CdHg₂ZnS₄ (C2) by HSE06 -> calculated band gap 1.4 eV
ScTaFe₄ (F4̄3m), hafnium at the tantalum position, 1 in 4 by HSE06 -> substitution energy -0.5 eV
MnPt₃O₈ (R3̄m), sheet, 2 layers by r2SCAN+rVV10 (remark: not the ground state) -> magnetic moment 0.2 μB per atom
Ba₂Mn₂As₂O (C2/m) by r2SCAN -> calculated widest gap near the Fermi level 1.165 eV, calculated gap between filled and empty levels 1.165 eV
Mg₄RhAu₂Ag (R3̄m), (112̄0)-oriented surface, 4.5 Å film by PBEsol (remark: doubtful) -> density of states within about 0.2 eV of the Fermi level 0.507 states/eV per atom
Ti5MoCu2 (I4/mmm), (100) surface, 6.7 Å film by r2SCAN -> density of states within about 0.2 eV of the Fermi level 1.349 states/eV per atom
Al₆PAs₂Sb₃ (Cm) by r2SCAN -> volume 26 Å³ per atom
Y₂BiO₂ (I4/mmm), tantalum at the bismuth position, 1 in 5 by rVV10 (remark: doubtful: it includes the strain energy of another functional's geometry) -> substitution energy 4.6 eV
In7Sn5 (Pmm2), Cd substituting for Sn (next to 6 In and 6 Sn), 1 in 15 by PBEsol -> mean distance from the doped site to its 12 nearest neighbours 3.297 Å, change in volume per atom -0.357 %
Nb₇Ir₆ (R3̄m) by HSE06 (remark: doubtful: it includes the strain energy of another functional's geometry) -> formation energy -0.6 eV per atom
Ir₃RhP₈ (P1) by evGW0@r2SCAN -> onset of strong absorption (10 per μm) 2.202 eV, reflectance at 589 nm 41.60 %, refractive index at 589 nm 4.615, extinction coefficient at 589 nm 0.281, refractive index at 193 nm 2.244, extinction coefficient at 193 nm 2.659
Y₂Ir₃AuSi₄ (C222) by PBEsol -> density of states within about 0.4 eV of the Fermi level 0.524 states/eV per atom